DFT results

InP, (110) film, about 8 Å thick | GLLB-SC | calculated VBM–CBM gap 2.41 eV
ordered AlSe0.5S0.5 (P6_3mc, #186), 2D sheet, 1 layer | HSE06 | calculated VBM–CBM gap 2.87 eV
SiGe (R-3m), (11-20) surface, 7.9 Å film, hydrogen-capped | PBE | calculated VBM–CBM gap 1.26 eV; vs experimental value: Si0.5Ge0.5 (alloy, amorphous): optical gap 1.45 eV (film, hydrogenated a-Si,Ge:H, about 50 at.% Ge, glow discharge, Tauc plot)
AlIn3Ga2P2Sb4 (C2, #5) | PBE0 | calculated VBM–CBM gap 1.28 eV